Formula & Space group & Functional & Volume per atom [Å3/atom] \\
\hline
Ba2SeSI2 & C2 & BLYP+D3 & 38 \\